DFT results

PBE0 gives BaPb2F6 (#143) (non-spin-polarized) a theoretical smallest valence-to-conduction band separation at the same k-point of 6.09 eV and a mass density of 7.34 g/cm^3. r²SCAN gives LiTc (#187) (non-spin-polarized) an incompressibility of 79 GPa. r²SCAN predicts that CaHBO3 (#4) has a magnetic moment per atom of 0.00 Bohr magnetons per atom. HSE06 gives YHO (#62) a theoretical smallest valence-to-conduction band separation at the same k-point of 4.72 eV. PBEsol predicts that NaLi3BaTe3 (Pmm2) has an average volume per atom of 27.3 Å^3/atom. PBE gives Li2BC3 (#191) a mass density of 2.34 g/cm^3, a formation energy with respect to competing phases of 29 meV atom⁻¹, an atomisation energy per atom of 5.67 eV/atom and a density of states at the Fermi level of 0.13 per eV per atom. PBE predicts that SrAu3Si (#107) (non-spin-polarized) has a theoretical band gap of 0.00 eV. r2SCAN+U+rVV10 fit to orders gives cubic TlMnCl3 (transition: Néel) a Curie-Weiss temperature from energy mapping of -215 K, a spin-wave bandwidth (total-energy mapping method) of 18 meV and a magnon speed from a fit to the energies of magnetic configurations of 7.8 km s⁻¹. As measured, it has a Curie-Weiss temperature of -231 K (powder, fit above 160 K). r2SCAN+D3 predicts that Cd(OH)2 (#36) has a magnetic moment per atom of 0.00 Bohr magnetons per atom. r²SCAN gives Fe7RhH (I-4m2) a formation energy with respect to competing phases of 30 meV atom⁻¹ and a density of states at the Fermi level of 0.35 per eV per atom. r²SCAN gives TlBiO3 (#148) an average volume per atom of 19.3 Å^3/atom. r2SCAN+U predicts that Mn2GeO4 (#121) has a magnetic moment per atom of 0.00 Bohr magnetons per atom.